## amorphous mixed oxide of indium, gallium and zinc in the atomic proportions 5:1:6, Zn atom (neighbours O at 1.89, 1.96 and 2.06 Å; H at 1.63 Å; nearest metal Zn at 2.79 Å; 1.63 Å from the defect) at interstitial H (charge 0; as H on metal; nearest metals Zn at 1.6 Å, Zn at 1.8 Å, Zn at 2.4 Å, Zn at 3.2 Å and Zn at 3.3 Å)
LAK on r2SCAN geometries results
remark: a learned potential made the glass; the structure isn't a minimum in HSE06; this form is never the stable one in HSE06
s-channel spin population in the atom's projector augmented-wave sphere: 0.007 electrons
atomic p spin population (PAW sphere): 0.024 electrons
n_d↑ − n_d↓ in the atom's PAW sphere: 0.024 electrons

## the gas-phase dissociation RhCl(PF3)⁺ → RhCl⁺ + PF3
ωB97M-V//ωB97X-D3(BJ) results
remark: not checked against measurements
ΔE_diss(0 K): 1.97 eV

## β-ZrF4(-111), reaction Zr* + 4 F* + SiI4(g) → Zr vacancy + ZrF3I(g) + SiFI3(g) at a top Zr atom (originally bonded to 6 F), 1.80 nm² cell
r2SCAN+rVV10 results
remark: this method missed its lab check on which materials etch
overall ΔE per removed atom: 2.48 eV

## the gas-phase dissociative electron attachment e⁻ + SiCpH2 → SiH2 + Cp⁻
ωB97M-V//ωB97X-D3(BJ) results
remark: not checked against measurements
minimum energy thermochemically required for the reaction at 0 K: 0.11 eV